Ba4TiSb4 in #137 was studied in r²SCAN+rVV10 and r²SCAN, where its average energy of the polar longitudinal-optic modes equals 16 meV.
Within r2SCAN, Y2CuAuO4 in P-6m2 (at 300 K) is found to have a median mean free path of heat carriers of 87 nm, a median group speed of heat-conducting phonon modes of 2.9 km/s and a median phonon scattering time for heat-carrying modes of 32 ps.
La2PdO4 in #130 was studied in r2SCAN, where its specific isochoric heat capacity c_v at T = 298 K equals 0.327 J/(g K).
N-type carriers in Na5MoO4N in #63 was studied in HSE06 + SOC, where its Seebeck coefficient at 600 K and a carrier concentration of 1e+18 cm⁻³ equals -724 uV/K, its Seebeck coefficient at 600 K and a carrier concentration of 1e+19 cm⁻³ equals -526 uV/K, its Seebeck coefficient at 600 K and a carrier concentration of 1e+20 cm⁻³ equals -328 uV/K and its Seebeck coefficient at 600 K and a carrier concentration of 1e+21 cm⁻³ equals -138 uV/K.
Cu2HfS3 in #11 was studied in r2SCAN, where its dimensionless Fröhlich hole–phonon coupling constant equals 0.868, its h⁺ polaron binding energy equals 26 meV, its effective mass of the hole polaron equals 0.73 m_0 and its average energy of the polar longitudinal-optic modes equals 30 meV.
Gd2SiO5 in #15 was studied in r²SCAN and HSE06, where its maximum polar LO phonon wavenumber equals 1046 cm⁻¹.
Within r²SCAN+rVV10, ordered MgTe0.8S0.2 in #119 is found to have a mean force-constant self-term for Mg of 85 N/m, a mean force-constant self-term for Te of 98 N/m and a mean force-constant self-term for S of 99 N/m.
Within r2SCAN, In4Sn3O12 in #1 is found to have a specific isochoric heat capacity c_v at T = 298 K of 0.364 J/(g K).
Within r²SCAN+rVV10, Cs2Cu2TiSe4 in #132 (remark: without LO-TO splitting) is found to have a maximum zone-center phonon frequency (no LO-TO splitting) of 348 cm⁻¹.
SnSiF6 in C2/c (at 300 K) was studied in r2SCAN, where its 50% quantile of the κ_L-weighted phonon frequency distribution equals 48 cm⁻¹ and its 90% quantile of the κ_L-weighted phonon frequency distribution equals 488 cm⁻¹.
double perovskite Sr2NdSbO6 was studied in r2SCAN (remark: without LO-TO splitting), where its maximum zone-center phonon frequency (no LO-TO splitting) equals 718 cm⁻¹.
Within r2SCAN, Gd3CdAlS7 in P63 (at 300 K) is found to have a lattice thermal conductivity κ_L of an individual 100 nm crystallite along the a axis of 0.94 W/mK, a lattice contribution to the thermal conductivity along b within one grain of size 100 nm of 0.94 W/mK and a lattice thermal conductivity κ_L of an individual 100 nm crystallite along the c axis of 1.4 W/mK.
Pd3P2Se6S2 in #164 was studied in r²SCAN+rVV10, where its Pd RMS displacement per axis at 298 K equals 0.121 angstrom, its P RMS displacement per axis at 298 K equals 0.124 angstrom, its Se RMS displacement per axis at 298 K equals 0.128 angstrom and its S RMS displacement per axis at 298 K equals 0.170 angstrom.
Within r²SCAN+rVV10, ordered AlSb0.5P0.5 in #115 (at T = 300 K) is found to have a wavenumber below which modes carry 50% of the heat in a polycrystal with 100 nm grains of 85 cm⁻¹ and a wavenumber below which modes carry 90% of the heat in a polycrystal with 100 nm grains of 193 cm⁻¹.
Within r²SCAN+U, HfTaVO6 in #102 is found to have a vibrational free energy at 50 K of 67 meV/atom, a vibrational free energy at 100 K of 66 meV/atom, a vibrational free energy at 200 K of 57 meV/atom, a vibrational free energy at 298 K of 41 meV/atom, a vibrational free energy at 600 K of -44 meV/atom and a vibrational free energy at 1000 K of -212 meV/atom.
Sr2Ca2Sb2O in #139 was studied in r²SCAN+rVV10 and r²SCAN, where its average energy of the polar longitudinal-optic modes equals 28 meV.